Within r2SCAN+rVV10, H2 on the siloxane-terminated α-quartz SiO2(0001) surface (undissociated, 0.70 molecules/nm²) is found to have a deformation energy of the surface of 0.00 eV, a deformation energy of the adsorbate of 0.00 eV, an interaction energy of the deformed adsorbate and surface of -0.04 eV, a nonlocal dispersion term of the adsorption energy of -0.03 eV, a zero-point energy change on adsorption of 0.04 eV and a highest harmonic wavenumber of the adsorbate of 4406 cm-1.